Computed values

According to HISS, a Lu_Hf center in monoclinic HfO2 (total magnetization (μB): 2 for q = +1, 1 for q = 0) (remark: the same atoms are lower as another defect; the host also self-traps holes; such values missed their lab check) has a vertical optical ionization energy, hole to the valence band, initial charge state +1 of 2.08 eV.